{"compound": "Zr5Ni2", "space_group": "C2/c", "method": "r²SCAN", "lattice parameter along the a axis [Å]": 15.44, "unit-cell edge length b [Å]": 5.779, "lattice parameter c [Å]": 6.294, "calculated density [g/cm^3]": 6.818, "average nearest-neighbor distance ⟨dNN⟩ [Å]": 2.576, "β (conventional cell) [degrees]": 95.58}
{"compound": "AuPd2Ba(10-10)", "space_group": "R-3m", "system": "8.0-Å-thick slab", "method": "HSE06", "calculated electronic band gap [eV]": 0.0}
{"compound": "ordered Mo0.5W0.5O3", "space_group": "P1", "method": "LDA", "calculated electronic band gap [eV]": 1.7}
{"compound": "Sn2Au3Pd2(001)", "space_group": "C2/m", "system": "7.7-Å-thick slab", "method": "r²SCAN", "near-Fermi-level density of states (DOS, window half-width ≈ 0.2 eV) [states/eV per atom]": 0.368}
{"compound": "AlW5Ta6", "space_group": "C2/m", "system": "neutral Ta vacancy defect (next to 1 Al, 6 Ta and 7 W), 24 atoms per supercell, pure elements as reference", "method": "PBEsol", "formation enthalpy [eV]": 4.7}
{"compound": "Mo2RuAl5", "space_group": "P4/mmm", "system": "neutral Al-on-Mo antisite (next to 12 Al), 32-atom cell", "method": "HSE06", "near-Fermi-level density of states (DOS, window half-width ≈ 0.4 eV) [states/eV per atom]": 0.424}
{"compound": "TiZrAs(100)", "space_group": "I4/mmm", "system": "7.5-Å-thick slab", "method": "PBEsol", "near-Fermi-level density of states (DOS, window half-width ≈ 0.2 eV) [states/eV per atom]": 1.065}
{"compound": "Hg2Cd3Se2Te3(010)", "space_group": "Cm", "system": "6.7-Å-thick slab", "method": "HSEsol", "calculated smallest direct gap [eV]": 1.797}